DFT results

| compound | system | functional | remark | quadrupole coupling C_Q of ¹⁷O [MHz] | field-gradient asymmetry η |
|---|---|---|---|---|---|
| amorphous InGaZnO$_{4}$ | O atom (bonded to 3 In and 1 Ga; to 3 In without the defect; 2.75 Å from the defect) at an O vacancy holding one H (charge -1; as H on metal; the missing O was bonded to 2 In and 1 Ga; nearest metals Ga at 2.1 Å, Ga at 2.3 Å, In at 2.6 Å, In at 2.8 Å and In at 3.5 Å) | r2SCAN | such values missed their lab check; a learned potential made the glass; it may ionize in a larger cell; metals trap two of the electrons, and in HSE06 such forms are almost never as stable as charge +1 | 0.95 | 0.58 |